CrBaF₄ (space group I4/mcm, tetragonal), (101)-oriented surface, top layer F, then Cr, from the bulk band edges / r²SCAN+U / electron affinity: 2.1 eV
Zn₄SeS₃ (space group P4̄3m, cubic), (100)-oriented surface, top layer a half-occupied layer of Zn, then SeS, from the bulk band edges / r2SCAN / electron affinity: 3.4 eV